DFT results

An O atom (bonded to 3 In and 1 Zn at 1.97 to 2.21 Å) in a-InGaZnO$_4$ (quenched sample no. 3, free of defects) was studied in r²SCAN with semicore states (remark: such values missed their lab check; a learned potential made the glass), where its ¹⁷O quadrupolar coupling constant C_Q equals 3.06 MHz.